- t-phase HfO<sub>2</sub> (P42/nmc) with 6.25% Mg (cation-site basis) and 3.12% compensating O vacancies (O-site basis), σ = 0, single SQS configuration, Hf<sub>30</sub>Mg<sub>2</sub>O<sub>62</sub>: HSE (remark: not checked against measurements; the tetragonal cell is distorted, and is tetragonal only on average) min(a<sub>pc</sub>, b<sub>pc</sub>, c<sub>pc</sub>) 5.074 Å, intermediate edge length of the pseudocubic cell 5.074 Å, maximum pseudocubic lattice parameter 5.150 Å
- gas-phase reaction Ru(EtCp)2 + HF → Ru(EtCp)F + EtCpH: r2SCAN-D4//PBE0-D3(BJ) (remark: not checked against measurements; the saddle lies below the separated products; the barrier from the reactants' complex may be much higher) single-step enthalpy of the transition state relative to separated reactants at 298 K 135.5 kJ/mol
- alpha-quartz silica [P3<sub>2</sub>21], Cu<sub>Si</sub>, charge -2, spin 1/2, about C2 symmetry, nucleus: O with 1 Si at 1.56 Å and 1 Cu at 1.92 Å, 1.92 Å from the atom with the most spin, mean of 2 alike: DD-PBE0 on HSE06 geometries isotropic ¹⁷O hyperfine constant A<sub>iso</sub> -25.2 MHz, ¹⁷O axial hyperfine parameter b with A∥ = a + 2b -5.16 MHz, nuclear quadrupole coupling constant of ¹⁷O -3.28 MHz, integrated spin magnetization in the atom's Voronoi volume 0.024 electrons
- an isolated pair of neutral C and Ga atoms, lowest electronic state found, spin-unrestricted: scalar-relativistic r2SCAN mean-square total spin ⟨S²⟩ at a distance of 0.125 Å 0.75, mean-square total spin ⟨S²⟩ at a distance of 0.15 Å 0.75, mean-square total spin ⟨S²⟩ at a distance of 0.2 Å 0.75, mean-square total spin ⟨S²⟩ at a distance of 0.25 Å 0.75, mean-square total spin ⟨S²⟩ at a distance of 0.3 Å 0.75, mean-square total spin ⟨S²⟩ at a distance of 0.35 Å 0.75
- Ta<sub>3</sub>N<sub>5</sub> (tantalum(V) nitride) [Cmcm], S<sub>N</sub>, 8f site, 3-fold Ta coordination, ⟨d⟩ = 2.01 Å: r²SCAN Q<sub>Bader</sub>(S), q = +1 -1.02 e
- interstitial C at the (211) twin boundary in θ-CuAl2, solute coverage of one atom per 0.74 nm²: GGA-PBEsol (remark: not checked against measurements) Rice-Wang change in work of separation per solute atom, solute at its most stable site on either fracture surface (negative if embrittling) -0.10 eV
- SiH2Cl2 adsorbed on Si-terminated NiSi2(111): r2SCAN+rVV10//rev-vdW-DF2 (remark: the same calculation in rev-vdW-DF2 missed its lab check) E<sub>ads</sub> (negative if bound) -0.37 eV, formation energy w.r.t. HCl(g) + SiH<sub>4</sub>(g) + H<sub>2</sub>(g) -2.03 eV
- electron-impact dissociative attachment of LaI<sub>2</sub> gas forming LaI and I⁻: r2SCAN-D4//ωB97X-D3(BJ) (remark: not checked against measurements; a ground state's spin is unsure) thermodynamic threshold energy at 0 K 0.78 eV
- t-phase Hf<sub>0.5</sub>Zr<sub>0.5</sub>O<sub>2</sub> (P42/nmc) with 6.25% Lu (cation-site basis) and 1.56% compensating O vacancies (O-site basis), coherent with the (001) plane of the polar phase at 0% biaxial strain, in its own most stable orientation, one SQS supercell (Hf<sub>15</sub>Zr<sub>15</sub>Lu<sub>2</sub>O<sub>63</sub>): r2SCAN+rVV10 (remark: the tetragonal cell is distorted, and is tetragonal only on average) volumetric mass density 8.309 g/cm^3, effective IR-active phonon frequency 218 cm-1
- polar orthorhombic (Pca21) ZrO2 with Mg on 3.12% of the cation sites and compensating vacancies on 1.56% of the O sites, (111) film at -2% biaxial strain, one quasi-random Zr31MgO63 cell, single domain, axis 1 the long one and 3 along the polarization as counted from fluorite: r²SCAN (remark: not checked against measurements) elastic stiffness constant C<sub>11</sub> 387 GPa, elastic stiffness constant C<sub>22</sub> 390 GPa, elastic stiffness constant C<sub>33</sub> 381 GPa, elastic stiffness constant C<sub>23</sub> 132 GPa, elastic stiffness constant C<sub>13</sub> 122 GPa, elastic stiffness constant C<sub>12</sub> 158 GPa
- FSG (SiOF) with 7 at.% F (modeled as Si<sub>36</sub>F<sub>8</sub>O<sub>68</sub>), reaction Si-F + HBr → Si-Br + HF of one molecule with one Si-F bond, cleavage of one typical 1.57 Å bond between the attacked Si (bonded to 1 F, 3 O) and F (bonded to 1 Si): r2SCAN+rVV10 (remark: barely checked against measurements; the glass is a bond-switching model; probably about 0.2 eV too low, to judge by coupled cluster on molecules) E(TS) − E(free molecule) − E(empty glass) 1.63 eV, reaction barrier measured from the molecule's most stable state beside the bond 2.04 eV
- amorphous In-Ga-Zn-O (In:Ga:Zn = 1:1:2), O atom (bonded to 1 In, 1 Ga and 1 Zn; 3.91 Å from the defect) at interstitial H (charge -1; as a hydroxyl; nearest metals Zn at 2.4 Å, Zn at 2.5 Å, Zn at 2.6 Å, In at 2.8 Å and Zn at 3.1 Å): HSE06 on r2SCAN geometries (remark: such values missed their lab check; a learned potential made the glass; it may ionize in a larger cell; metals trap two of the electrons, and in HSE06 such forms are almost never as stable as charge +1) ¹⁷O C_Q 5.79 MHz